4H-SiC [P63mc], Ag on Si's site, in its lowest form at each charge; HSE06 hybrid DFT (remark: the spin is unsure; not checked against measurements); thermodynamic transition level ε(0/-1) relative to the valence band maximum at a hydrostatic volumetric strain of -1.5% 1.485 eV; thermodynamic transition level ε(0/-1) relative to the valence band maximum at a hydrostatic volumetric strain of +1.5% 1.466 eV; Fermi level above EV at which the stable charge state changes between 0 and -1, with -2% biaxial strain in the (001) plane 1.268 eV; Fermi level above EV at which the stable charge state changes between 0 and -1, with +2% biaxial strain in the (001) plane 1.494 eV; thermodynamic transition level (0/-1) relative to the valence band maximum, uniaxial stress along [100] giving -1% strain, energetically preferred orientation 1.383 eV; thermodynamic transition level (0/-1) relative to the valence band maximum, uniaxial stress along [100] giving +1% strain, energetically preferred orientation 1.462 eV
ferroelectric orthorhombic hafnium oxide, point defect Si_{Hf}, ground-state configuration in each charge state; HSE06 hybrid DFT (remark: the supercell may bias an open shell's anisotropy; not checked against measurements); thermodynamic transition level ε(0/-1) relative to the valence band maximum at a hydrostatic volumetric strain of -1.5% 5.092 eV; thermodynamic transition level ε(0/-1) relative to the valence band maximum at a hydrostatic volumetric strain of +1.5% 4.853 eV; Fermi level above EV at which the stable charge state changes between 0 and -1, with -2% biaxial strain in the (001) plane 5.161 eV; Fermi level above EV at which the stable charge state changes between 0 and -1, with +2% biaxial strain in the (001) plane 4.925 eV; ε(0/-1) − E_VBM under [100] uniaxial stress at -1% strain 4.888 eV; ε(0/-1) − E_VBM under [100] uniaxial stress at +1% strain 5.050 eV